Computed values

SrInGaO₄ [Imma] | LDA (remark: doubtful: it includes the strain energy of another functional's geometry) | ΔE_mix vs. Fd3̄m SrIn₂O₄ and Fd3̄m SrGa₂O₄: 4.410 meV per atom